{"compound": "SiC", "space_group": "#119", "system": "indium at the silicon position (In_{Si}), +0.5% biaxial strain in the (001) plane, 1/16 doping", "method": "DFT (PBE)", "remark": "doubtful", "total spin magnetic moment of the cell [Bohr magnetons]": 0.280, "max. atomic spin moment ms [Bohr magnetons]": 0.013}
{"compound": "WMoTe4", "system": "sheet", "method": "r2SCAN meta-GGA", "E_vac − E_VBM [eV]": 4.91}
{"compound": "LuCoTeSe", "space_group": "#156", "system": "(11-20) face, film thickness 3.7 Å", "method": "DFT-LDA", "E_vac − EF [eV]": 4.61}
{"compound": "FeB-type TiSi", "space_group": "#62", "system": "(001) face, film thickness 5.0 Å", "method": "DFT (PBE)", "E_vac − EF [eV]": 4.08}
{"compound": "Bi4Sb2STe8", "space_group": "#12", "system": "sheet, 1-layer-thick film", "method": "rVV10", "E_vac − E_VBM [eV]": 5.38}
{"compound": "YAuGe", "space_group": "#186", "system": "(11-20) face, film thickness 8.8 Å", "method": "DFT (PBEsol)", "E_vac − EF [eV]": 3.92}
{"compound": "Sc2InAlO6", "space_group": "#146", "method": "SCAN", "V/N [Å3/atom]": 11.0}
{"compound": "MgCdZn2S4", "space_group": "#156", "system": "(11-20) face, film thickness 3.9 Å", "method": "DFT (PBEsol)", "E_vac − E_VBM [eV]": 6.38}